{"compound": "Cs2CaBrClI2", "space_group": "Immm", "method": "r²SCAN", "⟨ε∞⟩": 2.859, "n_avg (long-wavelength limit, mean over directions)": 1.691}
{"compound": "NbWSSe3", "space_group": "P3m1", "method": "rVV10", "computed bandgap energy [eV]": 0.00}
{"compound": "SO2Cl2 (sulfuryl chloride)", "space_group": "Fdd2", "method": "r2SCAN+D3(BJ)", "frequency of the lowest Γ-point optical mode (negative values denote imaginary frequencies) [1/cm]": -29.91}
{"compound": "CoCuIn2", "space_group": "Imm2", "method": "GGA-PBEsol", "formation enthalpy [eV per atom]": 0.12}
{"compound": "Sc2Te", "space_group": "I4/mmm", "method": "HISS", "elastic constant C33 [GPa]": 139.8, "elastic constant C44 [GPa]": 37.59, "isotropic Poisson ratio (VRH)": 0.325, "aggregate compressional wave velocity VP [km s⁻¹]": 4.736, "shear sound speed (polycrystalline) [km s⁻¹]": 2.412, "Debye temperature from elastic constants [K]": 285.4}
{"compound": "Li2AlIrO4", "space_group": "P2/m", "system": "+1% biaxial strain in the (100) plane", "method": "GGA-PBEsol", "E_strain [meV/atom]": 2.153, "mean in-plane normal stress in the tension-positive convention [GPa]": 3.837}
{"compound": "Zn3BiClI2", "space_group": "Pm", "method": "r²SCAN", "volume per atom [Å^3/atom]": 33.0}
{"compound": "NaAg3HfS4", "space_group": "P-43m", "method": "AM05", "static εr": 7.4}